{"formula": "InAlP2 (P-4m2) with 1.56% of the P sites occupied by Se (3.4×10²⁰ cm⁻³)", "case": "ordered alloy, neutral dopants in a periodic supercell, undoped r2SCAN lattice parameters, without SOC", "xc": "DFT-r2SCAN", "remark": "the same calculation in HSE06 missed its lab check", "optical effective mass for E ∥ c (pure host, rigid bands, equal electron count) [m0]": 0.318, "m_opt,⊥c (undoped host, RBA, matched electron concentration) [m0]": 0.517}
{"formula": "Mg-doped InAlP2 (P-4m2, 6.25% of In sites substituted, 6.8×10²⁰ cm⁻³)", "case": "ordered alloy, neutral dopants in a periodic supercell, undoped r2SCAN lattice parameters, without SOC", "xc": "DFT-r2SCAN", "remark": "the same calculation in HSE06 missed its lab check", "rigid-band optical effective mass of the undoped host along the c axis at the same hole density [m0]": 0.747, "optical effective mass in the plane normal to c of the pure host with the Fermi level rigidly shifted to give the same hole density [m0]": 0.625}
{"formula": "In-doped wurtzite CdSe (P6₃mc) with 6.25% of the Cd sites replaced by In (1.1×10²¹ cm⁻³)", "case": "periodically arranged neutral impurities, cell dimensions from r2SCAN+rVV10 for the undoped crystal, no spin-orbit interaction", "xc": "LAK on r2SCAN geometries", "remark": "the same calculation in HSE06 missed its lab check", "optical effective mass for E ∥ c (pure host, rigid bands, equal electron count) [m0]": 0.451, "m_opt,⊥c (undoped host, RBA, matched electron concentration) [m0]": 0.482}
{"formula": "Si3Ge (P-4m2) with In on 3.12% of the Ge sites (3.8×10²⁰ cm⁻³)", "case": "ordered alloy, periodic array of neutral dopants, at the undoped r2SCAN lattice, no spin-orbit coupling", "xc": "DFT-r2SCAN", "remark": "the same calculation in HSE06 missed its lab check", "rigid-band optical effective mass of the undoped host along the c axis at the same hole density [m0]": 0.322, "optical effective mass in the plane normal to c of the pure host with the Fermi level rigidly shifted to give the same hole density [m0]": 0.325}
{"formula": "chlorine-doped anatase TiO2 (I41/amd), 1.56% O-site substitution, 9.1×10²⁰ cm⁻³", "case": "periodic neutral dopants, r2SCAN lattice of the undoped material, dopant site symmetry m, SOC not included", "xc": "LAK on r2SCAN geometries", "remark": "the same calculation in HSE06 missed its lab check; another form is close in energy, and other methods may prefer it", "optical effective mass for E ∥ c (pure host, rigid bands, equal electron count) [m0]": 6.08, "m_opt,⊥c (undoped host, RBA, matched electron concentration) [m0]": 0.635}
{"formula": "P-4m2 GaAlAs2 doped with 1.4×10²¹ cm⁻³ Be (12.5% of the Al sites)", "case": "ordered alloy, neutral dopants in a periodic supercell, undoped r2SCAN lattice parameters, without SOC", "xc": "DFT-r2SCAN", "remark": "the same calculation in HSE06 missed its lab check", "rigid-band optical effective mass of the undoped host along the c axis at the same hole density [m0]": 0.510, "optical effective mass in the plane normal to c of the pure host with the Fermi level rigidly shifted to give the same hole density [m0]": 0.510}
{"formula": "rhombohedral (R3m) InGaZnO4 in which 4% of the In is replaced by Ge ([Ge] = 4.9×10²⁰ cm⁻³)", "case": "host crystal with unmixed Ga and Zn layers at its undoped r2SCAN lattice constants, regularly spaced neutral dopants, without spin-orbit effects", "xc": "LAK on r2SCAN geometries", "remark": "the same calculation in HSE06 missed its lab check", "optical effective mass for E ∥ c (pure host, rigid bands, equal electron count) [m0]": 0.361, "m_opt,⊥c (undoped host, RBA, matched electron concentration) [m0]": 0.358}
{"formula": "P-4m2 Si3Ge doped with 1.5×10²¹ cm⁻³ Tl (12.5% of the Ge sites)", "case": "ordered alloy, neutral dopants in a periodic supercell, undoped r2SCAN lattice parameters, without SOC", "xc": "TASK on r2SCAN geometries", "remark": "the same calculation in HSE06 missed its lab check", "rigid-band optical effective mass of the undoped host along the c axis at the same hole density [m0]": 0.344, "optical effective mass in the plane normal to c of the pure host with the Fermi level rigidly shifted to give the same hole density [m0]": 0.343}
{"formula": "heavily P-doped γ-InSe (R3m), [P] = 5.3×10²⁰ cm⁻³ (3.12% of Se sites)", "case": "bulk vdW solid, neutral dopant array, 3-fold In-coordinated site in the lower half of the layer (z), undoped-host lattice parameters from r2SCAN+rVV10, site point group 3m, SOC off", "xc": "r2SCAN on r2SCAN+rVV10 geometries", "remark": "the same calculation in HSE06 missed its lab check; another form is close in energy, and other methods may prefer it", "rigid-band optical effective mass of the undoped host along the c axis at the same hole density [m0]": 0.249, "optical effective mass in the plane normal to c of the pure host with the Fermi level rigidly shifted to give the same hole density [m0]": 1.37}
{"formula": "heavily Si-doped γ-InSe (R3m), [Si] = 5.3×10²⁰ cm⁻³ (3.12% of In sites)", "case": "bulk, neutral dopants in a periodic supercell, site with 3 Se and 1 In neighbors above the layer midplane (along z), pristine r2SCAN+rVV10 lattice constants, 3m site symmetry, SOC neglected", "xc": "HSE06 on r2SCAN+rVV10 geometries", "remark": "this method missed its lab check; another form is close in energy, and other methods may prefer it", "optical effective mass for E ∥ c (pure host, rigid bands, equal electron count) [m0]": 0.320, "m_opt,⊥c (undoped host, RBA, matched electron concentration) [m0]": 0.336}
{"formula": "P-4m2 Si3Ge doped with 1.5×10²¹ cm⁻³ Tl (4.17% of the Si sites)", "case": "long-range-ordered alloy, q = 0 dopant with periodic images, nearest neighbors 2 Si and 2 Ge, r2SCAN lattice of the undoped host, site point group mm2, no SOC", "xc": "HSE06 on r2SCAN geometries", "remark": "this method missed its lab check; another form is close in energy, and other methods may prefer it", "rigid-band optical effective mass of the undoped host along the c axis at the same hole density [m0]": 0.374, "optical effective mass in the plane normal to c of the pure host with the Fermi level rigidly shifted to give the same hole density [m0]": 0.375}
{"formula": "Zn2SnO4 (P4122) with H on 3.12% of the O sites (1.5×10²¹ cm⁻³)", "case": "periodic array of neutral dopants, site beside 3 Zn and 1 Sn, at the undoped r2SCAN lattice, site symmetry 1, no spin-orbit coupling", "xc": "DFT-r2SCAN", "remark": "the same calculation in HSE06 missed its lab check", "optical effective mass for E ∥ c (pure host, rigid bands, equal electron count) [m0]": 0.465, "m_opt,⊥c (undoped host, RBA, matched electron concentration) [m0]": 0.474}
{"formula": "P-4m2 InAlP2 doped with 1.4×10²¹ cm⁻³ Mg (12.5% of the Al sites)", "case": "ordered alloy, neutral dopants in a periodic supercell, undoped r2SCAN lattice parameters, without SOC", "xc": "TASK on r2SCAN geometries", "remark": "the same calculation in HSE06 missed its lab check", "rigid-band optical effective mass of the undoped host along the c axis at the same hole density [m0]": 0.706, "optical effective mass in the plane normal to c of the pure host with the Fermi level rigidly shifted to give the same hole density [m0]": 0.662}
{"formula": "GaAlAs2 (P-4m2) with Si on 12.5% of the Al sites (1.4×10²¹ cm⁻³)", "case": "ordered alloy, periodic array of neutral dopants, at the undoped r2SCAN lattice, no spin-orbit coupling", "xc": "DFT-r2SCAN", "remark": "the same calculation in HSE06 missed its lab check", "optical effective mass for E ∥ c (pure host, rigid bands, equal electron count) [m0]": 0.409, "m_opt,⊥c (undoped host, RBA, matched electron concentration) [m0]": 0.348}